Simulation summary

DFT (r2SCAN) run on La2NdCuAl2O9 (space group P2/c) finished: density = 6.87 g/cm³, energy above competing phases = 8 meV/atom
r²SCAN+rVV10 run on BaLa₇As₆TeS (space group Pmmm) finished: shear modulus = 39 GPa, Young's modulus = 98 GPa
TASK run on RhPO4 (space group Pnma) finished: calculated band gap = 1.31 eV
hybrid DFT (HSE06) run on magnesium silicon phosphide (space group Pna2₁) finished: calculated least direct gap = 2.67 eV; vs experiment: MgSiP2 (chalcopyrite, I-42d): band gap 2.03 eV (298 K, pseudodirect, E perpendicular to c, photoconductivity)
DFT (r2SCAN) run on Ti₄GeO₁₀ (space group I4₁/a) finished: density = 4.18 g/cm³, energy above competing phases = 20 meV/atom, cohesive energy = 6.41 eV/atom
optB86b-vdW run on 2H-vanadium diselenide (space group P6₃/mmc) (remark: the magnetic order is undecided) finished: largest atomic moment = 0.82 μB, magnetisation = 0.17 T, size of the spin polarisation at Fermi level = 34 %, lead of parallel spins over the best other order = 0.0 meV per magnetic atom
the study of doping limits (r²SCAN+rVV10, against HSE06's band edges) run on HfOI2 (space group Immm) finished: n-type doping limit below the conduction-band bottom = -0.19 eV
HSE06 with spin-orbit coupling run on Al4BiSb3 (space group I-42m) finished: excess of the least direct gap over the band gap by HSE06 with spin-orbit coupling = 0.11 eV, narrowing of HSE06's band gap by spin-orbit coupling = 0.33 eV
DFT (r2SCAN) run on Ta₄Ni₂Rh₇Pt₇ (space group P4/mmm) finished: bulk modulus = 271 GPa
r²SCAN+rVV10 run on LiSnN (space group P6₃mc) finished: density = 5.16 g/cm³, energy above competing phases = 56 meV/atom, cohesive energy = 3.58 eV/atom
DFT (r2SCAN) run on Be₃GePN₅ (space group C2) finished: energy of formation = -1.00 eV/atom
DFT (r2SCAN) run on InPaN₂ (space group R3m) finished: volume = 19.6 Å³/atom
DFT (r2SCAN) run on Co16Ni13 (space group I-43m) finished: largest atomic moment = 2.02 μB, magnetisation = 1.44 T, size of the spin polarisation at Fermi level = 69 %, lead of parallel spins over the best other order = 81 meV per magnetic atom
r²SCAN+U run on LiMoO₂ (space group R3̄m) finished: volume = 10.2 Å³/atom
DFT (r2SCAN) run on Pt3Au (space group R3m), (0001) surface finished: surface energy = 0.98 J/m2
DFT-PBEsol run on pyrochlore yttrium hafnate finished: energy of formation = -3.59 eV/atom
DFT (r2SCAN) run on RbHf₅N₆(0001) (space group P6₃/mmc) finished: surface energy = 0.22 J/m2
hybrid DFT (HSE06) run on ErCuO₂ (space group R3̄m) finished: energy of formation = -2.56 eV/atom
r²SCAN+D4 run on Fr3SbTe3 (space group C2/c) finished: shear modulus = 6 GPa, Young's modulus = 16 GPa
r²SCAN+D4 run on Ti₃C₂Bi₂ (space group R3̄m) finished: net moment = 0.00 μB/atom
DFT (r2SCAN) run on Cs₂PbS₃ (space group P1̄) finished: calculated least direct gap = 1.93 eV
DFT (r2SCAN) run on Ta₃Cr₂Si₃B (space group P6₃/mcm) finished: volume = 13.3 Å³/atom
hybrid DFT (HSE06) run on Zn₂Al₂Se₅ (space group P2₁) finished: calculated band gap = 3.10 eV
DFT (r2SCAN) run on sodium yttrium orthosilicate(0 1 0) (space group Pnma) (remark: on (010), with the saddle 0.14 eV below the gas) finished: barrier to splitting gaseous H2 in r2SCAN = 0 eV
r²SCAN+rVV10 run on chalcopyrite BeCN₂(1 0 0) (space group I4̄2d) finished: surface energy = 3.41 J/m2
DFT (r2SCAN) run on IrCu₃ (space group Pnma) finished: net moment = 0.00 μB/atom
DFT (r2SCAN) run on Hf₁₂Re₅Os₄Au₅(0 0 1) (space group C2/m) finished: adsorption energy of whole H2O in r2SCAN = -1.25 eV
r²SCAN+rVV10 run on Rb₂Ba₃Si₄Te₄O₂₄ (space group R3̄) finished: volume = 14.0 Å³/atom
DFT (r2SCAN) run on Mn₂C (space group Pbcn) finished: largest atomic moment = 2.56 μB, magnetisation = 1.98 T, size of the spin polarisation at Fermi level = 27 %, lead of parallel spins over the best other order = 10 meV per magnetic atom
r²SCAN+U run on Al2Mo2O8(AsO4) (space group C2/c) (remark: the magnetic order is undecided) finished: net moment = 0.06 μB/atom
DFT (r2SCAN) run on BaPt₄Cu (space group P6̄m2) finished: bulk modulus = 152 GPa
r²SCAN+rVV10 run on GeSi₂O₆ (space group Pnma) finished: volume = 8.4 Å³/atom